Simulation summary

Within PBEsol, KHgBiF6 in P-6 is found to have a mean atomic volume of 14.1 Å³ per atom.
SbTaO4 in Cmc2_1 was studied in SevenNet-0+D3(BJ) (machine-learned potential), where its lowest optical-branch frequency at the BZ center (negative for an imaginary mode) equals 52.58 cm^-1.
Within LDA, Y3GaN in Pm-3m is found to have a ΔHf of -1.20 eV atom⁻¹.
BePbSb2 in I-42d was studied in vdW-DF3-opt1, where its mean atomic volume equals 28.6 Å³ per atom.
AlSc2Hf in P4/mmm was studied in r2SCAN, where its ρλ perpendicular to the c-axis equals 11.65 10⁻¹⁶ Ω m² and its ρλ product along [001] equals 20.42 10⁻¹⁶ Ω m².
SrMgMnPt2 in I-4m2 was studied in LDA+SOC (remark: not the ground state), where its average DOS within approximately ±0.2 eV of the Fermi level equals 0.426 states/eV per atom, its largest single-site spin moment (m_max) equals 3.677 μB and its largest magnitude of the atomic orbital moment μL equals 0.033 μB.
Nb4Se7S in R3m was studied in rVV10, where its ΔHf equals -0.85 eV atom⁻¹.
Within PBEsol+DMFT, BaCaMo4O8 in Amm2 is found to have a highest long-lived on-site d-electron moment in the paramagnetic (PM) phase of 0.723 μB, a largest unscreened (instantaneous) d-shell local moment of 1.726 μB and a quasiparticle mass enhancement 1/Z of 2.756.